r²SCAN + transition-state theory with a kT/h prefactor predicts that a single O vacancy in the near-interface region of an amorphous Al<sub>2</sub>O<sub>3</sub>/(-201)-oriented β-Ga<sub>2</sub>O<sub>3</sub> structure (5.0 Å into the amorphous Al2O3 from interface 1, total charge +1, reaction: H in the O vacancy → the vacancy + H on a nearby anion) (remark: one path at one site in one model; the reactants have a lower arrangement; not checked against measurements) has a log10 of the zero-point-energy-corrected forward reaction frequency in Hz (s⁻¹) at 125 °C of -20.6 and a log10 of the zero-point-energy-corrected forward reaction frequency in Hz (s⁻¹) at 400 °C of -6.7.

LAK with a full core hole on r²SCAN geometries gives an O atom (neighbours Zn at 2.01 Å (which has 4 O), Zn at 2.03 Å (4 O), In at 2.14 Å (5 O), In at 2.22 Å (5 O)) in amorphous InGaZnO_x (In/Ga/Zn molar ratio 1/1/4) (defect-free, quenched sample 1, 1 eV broadening, energy scale calibrated to ZnO's measured peak) (remark: such values missed their lab check; a learned potential made the glass) a leading-edge position of the O K-edge XAS at σ<sub>abs</sub> = 0.25 Mb of 531.88 eV, a normalized first moment of the O K-edge XAS spectrum over 528–548 eV of 538.00 eV and an energy of the sole O K-edge XANES peak of 535.5 eV.

rev-vdW-DF2 gives the reaction Nb<sub>4</sub>Cl<sub>16</sub>F<sub>4</sub>(cr) = Nb<sub>4</sub>Cl<sub>16</sub>F<sub>4</sub>(g) (molecular crystal, space group P-1, 1 formula unit per primitive cell) (remark: this method missed its lab check on differences between like compounds; this functional's sublimation energies depend on the pseudopotentials) a static sublimation energy without vibrational contributions of 159.0 kJ/mol, a ΔH<sub>sub</sub>(298 K) of 154.1 kJ/mol, an intermolecular cohesive energy (molecules fixed in their crystal conformation) of 160.3 kJ/mol and a molecular relaxation energy (gas-phase minimum minus isolated molecule at its crystal geometry) of -1.2 kJ/mol.

DD-PBE0 predicts that H_i in a-In<sub>2</sub>O<sub>3</sub> (180-atom sample no. 7, Fermi level at the conduction band minimum, against ½H2) (remark: a learned potential made the glass; the activation energy is too high, to judge by measurements) has a sum of the lowest formation energy and the long-range migration barrier, charge +1 of 0.04 eV.

PBE0-D3(BJ) gives gaseous ZrF4(py) (py: pyridine) a smallest Zr-F interatomic distance, central atom to ligand of 1.907 angstrom, a maximum Zr-F distance between the central atom and its ligands of 1.919 angstrom, a d_Zr-N (central atom-ligand bond) of 2.445 angstrom, an IAO net atomic charge on the central zirconium atom of 1.92 e and a net atomic charge of the central zirconium atom by Bader partitioning of 2.79 e.

optB88-vdW//r²SCAN+rVV10 gives the reaction O-H* + MoOCl4 → O-MoOCl3* + HCl on α-cristobalite SiO2(101) with 4.9 single silanols per nm² (1.63 nm² cell) (remark: not checked against measurements) an adsorbed-product state energy with respect to the isolated reactants of -0.78 eV, a ΔE<sub>rxn</sub> (separated reactants → separated products) of -0.30 eV and a gaseous product desorption energy of 0.48 eV.

r²SCAN+rVV10 on rescaled PBEsol geometries predicts that atomic F_ads on the (110) face of cubic Mo (Im-3m, cubic) (unreconstructed, with the step along [1-11], on the vicinal (5 4 -1) surface with terraces 11.5 Å wide, one F per 8.1 Å of step, with F in the terrace's middle, bonded to 3 Mo of the terrace) (remark: not checked against measurements) has an E − E(most stable terrace site) of 0.00 eV.

B3LYP-D4/C-PCM predicts that the cleavage of the Si–N bond of the silicon nitride cluster model Si(NH<sub>2</sub>)<sub>3</sub>-N(SiH<sub>3</sub>)<sub>2</sub> by H<sub>3</sub>PO<sub>4</sub> in aqueous solution (3 further explicit waters, etchant at 1 mol/L, associative path) (remark: this method missed its lab check; probably overstates the barrier, as another protonated group would leave first; ωB97M-V's Si-N barriers are far below those from measured etch rates) has a ΔG at 25 °C from the lower to the upper of the two points defining the ωB97M-V barrier of 61.3 kJ/mol.

HSE06-D3(BJ)//r²SCAN+rVV10 predicts that iodoethane adsorbed on amorphous Si3N4 with 4.3 NH2 and 4.3 NH per nm² (1.16 nm² cell) (remark: not checked against measurements; one patch of a glass that a learned potential made; the slab has a lower form) has a molecular ΔE<sub>ads</sub> (negative for binding) of -0.71 eV.

r2SCAN meta-GGA predicts that a Zn atom (bonded to 4 O at 1.92 to 2.02 Å) in amorphous InGaZnO_x (In/Ga/Zn molar ratio 2/1/1) (defect-free, quenched sample 1) (remark: such values missed their lab check; a learned potential made the glass) has a ⁶⁷Zn quadrupolar coupling constant C_Q of -12.9 MHz and an electric-field-gradient (EFG) asymmetry η of 0.80.

rev-vdW-DF2 predicts that the reaction HI* → H* + I* on N-terminated ε-TaN(10-11) (remark: not checked against measurements) has a reaction energy with each species adsorbed separately of -2.51 eV.

r²SCAN+rVV10 gives ZnMe2 adsorbed on hydroxylated monoclinic HfO2(-111), with 2.3 terminal OH and 2.3 bridging OH per nm² (coverage 0.76 per nm², intact) (remark: not checked against measurements) an adsorption energy (negative if bound) of -1.19 eV.

r2SCAN meta-GGA gives interstitial H in amorphous Ga-Zn oxide (Ga:Zn = 1:5) (charge +1, as a hydroxyl whose O is bonded to Zn at 2.01 Å, Zn at 2.05 Å, Zn at 2.16 Å, with the next O 1.68 Å from H) (remark: a learned potential made the glass; this method's wavenumbers just missed their lab check) an O-H stretching mode frequency (harmonic) of 2983 cm^-1, an O–H bond length of 1.002 angstrom and a Q<sub>B</sub>(H) of 0.61 e.

PBE0-D3(BJ)//ωB97X-D3(BJ) gives the gas-phase reaction MoCl5 + Si(OOH)(OSiH3)3 → Mo(OOSi(OSiH3)3)Cl4 + HCl (second reactant: a molecular model of a hydroperoxide; surface modeled: silica) (remark: not checked against measurements; another of the model's groups binds in the highest saddle, which may lie too low) an enthalpy barrier at 298 K with respect to the free reactants on the doublet potential energy surface of 3.8 kJ/mol.

r²SCAN+rVV10 gives perovskite-type PbHfO<sub>3</sub> (stress-free, space group R3c, pseudocubic axes a ≤ b ≤ c) (remark: not checked against measurements; the cell is polar, so this may be a frozen ferroelectric's response) a formal-charge ionic polarization of 36.0 μC/cm2.

r2SCAN meta-GGA predicts that a nearest-neighbor S<sub>N</sub>–H<sub>i</sub> pair in wurtzite GaN (charge 0, Cs symmetry, atom: the defect's H, with 3 Ga as neighbours) has a largest principal self-force constant with all other atoms frozen of 13.0 eV/Å², an on-site IFC (intermediate axis, other atoms fixed) of 6.63 eV/Å², a self-force constant along the softest principal axis with the rest of the lattice frozen of 5.24 eV/Å² and a H − D isotopic difference in harmonic zero-point vibrational energy (ZPVE) of 79 meV.

r²SCAN+rVV10 predicts that an Mo(100) substrate with a pseudomorphic Co coating (remark: this method missed its lab check on wetting; the slab's magnetism may be an artefact; the reference is hcp Co, though this method puts fcc lower) has a per-atom energy of deposited monolayer 1 relative to the unstrained bulk metal (negative if the film wets the substrate) of -0.31 eV, a differential formation energy per atom of monolayer 2 (reference: unstrained bulk metal) of 0.05 eV, a differential formation energy per atom of monolayer 3 (reference: unstrained bulk metal) of 0.21 eV and an areal energy cost of depositing the first monolayer from the bulk metal (negative if favorable) of -0.50 J/m2.

rev-vdW-DF2 predicts that the elementary step CHCHCHCHCCH* → CHCHCHCCH* + CH* on θ-CuAl<sub>2</sub>(001) with Al termination (remark: the surface itself rearranges) has a C–C distance at the transition state (breaking bond) of 2.17 angstrom, a transition-state imaginary-mode wavenumber with immobile slab atoms, sign dropped of 426 cm^-1, a net Bader charge on the adsorbate in the activated complex of -4.32 e and a ZPE(TS) − ZPE(reactant state) of -0.08 eV.

transition-state theory on r²SCAN+rVV10 predicts that the reaction [C8H10N]* + Ru(EtCp)2 → EtCp* + [C8H10N]Ru(EtCp)* (Ru(EtCp)2 = bis(ethylcyclopentadienyl)ruthenium) at a full inhibitor layer of N,N-dimethylaniline (bound by PhNMe2 → C8H10N* + ½ H2; 1.9 per nm²) on clean Ru(0001) (1.57 nm² cell, gas at 10 Pa) (remark: not checked against measurements; a structure isn't fully relaxed; from a constrained structure, not a true saddle; the final products' energy is unknown; with estimated vibrations) has a log10 of the net rate per site in s⁻¹ at 150 °C, for this reaction in the absence of competing ones of -69.0, a log10 of the net rate per site in s⁻¹ at 250 °C, for this reaction in the absence of competing ones of -56.1 and a log10 of the net rate per site in s⁻¹ at 350 °C, for this reaction in the absence of competing ones of -47.3.

RPBE//rev-vdW-DF2 predicts that the Me-amd/Ni(111) adlayer system (0.85 nm² cell, Me-amd: N,N'-dimethylacetamidinate) (remark: not checked against measurements; at best metastable in rev-vdW-DF2; a forced packing, past saturation) has an adlayer formation energy per adsorbate at 4.7 nm⁻², from CH<sub>4</sub>(g), NH<sub>3</sub>(g) and H<sub>2</sub>(g) of 7.67 eV.

B2GP-PLYP-D3(BJ)//ωB97X-D3(BJ) gives gaseous GeH(CF3) (name: hydrido(trifluoromethyl)germanium) (remark: not checked against measurements) a vertical ionization potential of 10.02 eV, an adiabatic IP of 9.43 eV, an electron affinity at the fixed neutral geometry of 1.58 eV, an adiabatic electron affinity (AEA) of 1.70 eV and an anion vertical detachment energy of 1.78 eV.

LAK ΔSCF on r²SCAN geometries predicts that an O atom (neighbours Ga at 1.81 Å (which has 4 O), Ga at 1.85 Å (4 O), Zn at 1.93 Å (4 O)) in amorphous oxide of Ga and Zn in the atomic ratio 2:1 (defect-free, quenched sample 1) (remark: not checked against measurements; a learned potential made the glass) has an E<sub>B</sub>(O 1s) − ⟨E<sub>B</sub>(O 1s, defect-free film)⟩ of 0.23 eV.

RPBE predicts that C54 TiGe2 (Fddd) (with a the shortest axis and c the longest) (remark: not checked against measurements) has a ρ₀λ product along a (constant mean free path approximation) of 13.0 ×10⁻¹⁶ Ω m², a b-axis ρ₀λ figure of merit in the constant-mean-free-path approximation of 15.1 ×10⁻¹⁶ Ω m², a ρλ along the c axis at constant λ of 15.6 ×10⁻¹⁶ Ω m² and a direction-averaged ρ₀λ product (constant mean free path approximation) of 14.5 ×10⁻¹⁶ Ω m².

HSE06 hybrid DFT predicts that N-doped amorphous In-Zn-O (one N_O, In:Zn = 2:1) (at an O site originally bonded to In at 2.13 Å, In at 2.17 Å, In at 2.18 Å, In at 2.24 Å, Fermi level at the conduction band minimum, against ½N2 and ½O2) (remark: a learned potential made the glass; not checked against measurements, and a related check on crystals missed; one site in one model) has a formation energy at charge +1 of 4.69 eV and a formation energy at charge -1 of 4.42 eV.